Computed values

crystal; symmetry; system; method; remark; result
Au3Al; P4/mmm; -; DFT (r2SCAN); -; average volume per atom 16.8 Å^3/atom
In2Au2MgBa; P-3m1, no. 164; -; HSEsol; -; lowest zone-centre optic mode frequency (negative when imaginary) 43.06 cm^-1
Al4GaP4N; P1, no. 1; -; TPSSh; -; calculated bandgap 2.16 eV
NiPtSi; F-43m, no. 216; -; DFT (r2SCAN); -; "electronic density of states near the Fermi level (within about 0.2 eV) 0.503 states/eV per atom; ⟨v_F⟩ 5.730 10⁵ m/s; Hill shear modulus 49.37 GPa; VRH Young's modulus 137.2 GPa; elastic stiffness c11 252.8 GPa; elastic stiffness c12 184.8 GPa"
BiInO3; Cm; -; hybrid DFT (HSE06); -; "ρ 7.521 g cm⁻³; average nearest-neighbor distance 2.084 Å; unit cell dimension a 5.708 Å; unit-cell edge length b 5.605 Å; cell parameter along the c axis 5.157 Å; ∠(a, c) of the conventional cell 95.60 degrees"
SnSe; P3m1; -1.2% biaxial strain in the (0001) plane; rVV10; doubtful: it relaxed to a cell whose proportions differ from the given one's by over 8%; "electronic density of states near the Fermi level (within about 0.2 eV) 0.088 states/eV per atom; energy relative to the unstrained structure 1.340 meV atom⁻¹; direction-averaged in-plane stress σ_ip (positive for tension) -0.582 GPa"
BeHgMgS3; Imm2, no. 44; -3% biaxial strain in the (001) plane; r2SCAN+rVV10; -; "energy relative to the unstrained structure 9.573 meV atom⁻¹; direction-averaged in-plane stress σ_ip (positive for tension) -2.563 GPa"
ZrAg3KSe4; P-43m, no. 215; -; AM05; -; average volume per atom 29.5 Å^3/atom
Fe6Mo2CrSi3; Immm, no. 71; -; SevenNet-0 (machine-learned potential); doubtful: it relaxed to a cell whose proportions differ from the given one's by over 8%; lowest zone-centre optic mode frequency (negative when imaginary) 81.63 cm^-1
GdGa3O6; R3; -; DFT (r2SCAN); -; K_0 185 GPa
Bi2SnZn; I-42d, no. 122; +1.5% uniaxial strain along [001]; DFT-LDA; -; "electronic density of states near the Fermi level (within about 0.2 eV) 0.119 states/eV per atom; energy relative to the unstrained structure 0.855 meV atom⁻¹; σ (uniaxial, tension positive) 0.574 GPa"
Ga2Au2MgSr; P-3m1, no. 164; -; PET-OMAD-S (machine-learned potential); -; "Hill shear modulus 31.59 GPa; VRH Young's modulus 81.47 GPa; elastic stiffness c11 139.0 GPa; elastic stiffness c12 67.16 GPa; elastic stiffness c13 29.26 GPa; elastic stiffness c33 84.28 GPa"
ZnBeSe2; Pmc2_1, no. 26; -; DFT (PBEsol); -; average volume per atom 19.5 Å^3/atom
In2Ni4Co2BC; I4/mmm, no. 139; on the lattice of Ir2Ni4In2BC; r2SCAN+rVV10; -; magnetic moment per atom 0.28 μB/atom
Pd8V3Nb; C2/m, no. 12; -; hybrid DFT (HSE06); -; calculated bandgap 0.00 eV
Sr3AsBi; Pmmn; -; DFT (PBEsol); -; lowest zone-centre optic mode frequency (negative when imaginary) 10.37 cm^-1
AlZnZr2; P4/mmm, no. 123; -; hybrid DFT (HSE06); -; calculated bandgap 0.00 eV
Ga5PAs4; I-4, no. 82; -; hybrid DFT (HSE06); -; lowest zone-centre optic mode frequency (negative when imaginary) 96.69 cm^-1
CuAt; F-43m; -; SOGGA; without LO-TO splitting; highest Γ-point phonon frequency 133 cm^-1
ZnLiCsSe2; I-4m2, no. 119; -; PET-OMat-S (machine-learned potential); -; average volume per atom 26.8 Å^3/atom
BiLu2AsO8; C2, no. 5; -; DFT (r2SCAN); -; "ρ 8.734 g cm⁻³; average nearest-neighbor distance 1.922 Å; unit cell dimension a 7.202 Å; unit-cell edge length b 11.04 Å; cell parameter along the c axis 5.061 Å; ∠(a, c) of the conventional cell 133.9 degrees"
Ta3Mo5; P-4m2; -; DFT (r2SCAN); -; enthalpy of formation -0.11 eV atom⁻¹
MgPtSn; F-43m; -; HSE12; -; "elastic stiffness c44 35.48 GPa; polycrystalline Poisson's ratio ν (Hill average) 0.348; longitudinal wave velocity of the polycrystalline aggregate 4.053 km s⁻¹; polycrystalline transverse sound velocity 1.954 km s⁻¹; Debye characteristic temperature from elastic data 238.1 K"
MgZnTe2; Pmc21; -; hybrid DFT (HSE06); -; calculated bandgap 2.52 eV